Calculated properties

At the DFT-r2SCAN level, Hf4Ta4Si9P3S4 (space group P4mm, #99) shows a Wulff-averaged surface energy of 0.68 J m⁻², a surface area fraction of the dominant form on the equilibrium crystal shape of 72 %, a flatness of the minimum-surface-energy crystal shape of 5.3, an elongation of the equilibrium crystal shape of 1, an equilibrium morphology sphericity of 0.61 and a ΔEf (5 nm particle) of -0.779 eV atom⁻¹. At the DFT-r2SCAN level, Na2Si2O5 (space group P2/c) shows a Wulff-averaged surface energy of 0.45 J m⁻², a surface area fraction of the dominant form on the equilibrium crystal shape of 42 %, a flatness of the minimum-surface-energy crystal shape of 1.07, an elongation of the equilibrium crystal shape of 3.51, an equilibrium morphology sphericity of 0.72 and a ΔEf (5 nm particle) of -2.647 eV atom⁻¹.